Computed values

CeFe2P2 (I4/mmm, no. 139) by r2SCAN+rVV10 -> ΔHf -0.89 eV/atom
As3BaLiMn2 (Pmm2, no. 25) by r²SCAN -> ΔHf -0.69 eV/atom
ordered K2Cd0.5Zn0.5S2 (I222, no. 23) by derived from G0W0 with the Bethe-Salpeter equation (from r2SCAN) -> calculated optical bandgap mismatch relative to a target of 3.9 eV 0.01 eV
PtSiTi (Pnma, no. 62) by r²SCAN -> magnetic moment per atom 0.00 μ_B/atom